Simulation summary

When KNaCaSn (No. 216) is calculated with r2SCAN meta-GGA, the energy offset between the first and second valence bands is 0.00 eV. When NbF5 (No. 62) is calculated with r2SCAN+rVV10, the 4d orbital population per Nb atom (occupied states) is 2.2, the barycentre of the filled part of the Nb 4d band referenced to the valence band edge Ev is -2.88 eV, the 2p orbital population per F atom (occupied states) is 5.4 and the barycentre of the filled part of the F 2p band referenced to the valence band edge Ev is -1.45 eV.